DFT results

## ReMo₂WS₈ (space group P6̄m2, hexagonal), +2% uniaxial strain along [11-20]
PBE+D3(BJ) results
c-axis length: 23.91 angstrom
density: 6.519 g/cm³
nearest-neighbor distance averaged over all atoms: 2.394 angstrom
shortest Re–X distance (X in the first shell): 2.385 angstrom
largest Re–ligand distance in the first coordination shell: 2.394 angstrom
mean transverse normal strain: -0.356 %

## ZnAu₅Pt₆ (space group P6̄m2, hexagonal), +0.8% biaxial strain in the (10-10) plane
PBEsol results
c-axis length: 28.24 angstrom
density: 19.43 g/cm³
nearest-neighbor distance averaged over all atoms: 2.735 angstrom
shortest Pt–X distance (X in the first shell): 2.614 angstrom
largest Pt–ligand distance in the first coordination shell: 2.929 angstrom
strain component in the direction normal to (101̄0): -0.738 %

## ordered PtGe₀.₅Si₀.₅ (space group P4/mmm, tetragonal), at 8 GPa
PBE results
remark: doubtful
c-axis length: 6.703 angstrom

## HfSrSb₂Te₂ (space group P4mm, tetragonal), -2.25% biaxial strain in the (100) plane
PBEsol results
c-axis length: 9.069 angstrom
density: 7.839 g/cm³
nearest-neighbor distance averaged over all atoms: 3.029 angstrom
shortest Sr–X distance (X in the first shell): 3.229 angstrom
largest Sr–ligand distance in the first coordination shell: 3.455 angstrom
strain component in the direction normal to (100): 2.391 %

## ZnFeCo₂ (space group P4/mmm, tetragonal)
PBE results
remark: doubtful
c-axis length: 5.708 angstrom

## Nb₂BiGe₂Sb (space group P4mm, tetragonal), +0.8% biaxial strain in the (100) plane
PBEsol results
c-axis length: 8.349 angstrom
density: 9.406 g/cm³
nearest-neighbor distance averaged over all atoms: 2.760 angstrom
shortest Ge–X distance (X in the first shell): 2.645 angstrom
largest Ge–ligand distance in the first coordination shell: 2.754 angstrom
strain component in the direction normal to (100): -0.586 %

## BSb (space group P6₃/mmc, hexagonal)
rev-vdW-DF2 results
remark: doubtful
c-axis length: 7.712 angstrom

## ZnMgSi₂O₆ (space group R3, rhombohedral), -2.4% uniaxial strain along [11-20]
PBEsol results
c-axis length: 13.76 angstrom
density: 4.551 g/cm³
nearest-neighbor distance averaged over all atoms: 1.804 angstrom
shortest Mg–X distance (X in the first shell): 1.984 angstrom
largest Mg–ligand distance in the first coordination shell: 2.212 angstrom
mean transverse normal strain: 0.665 %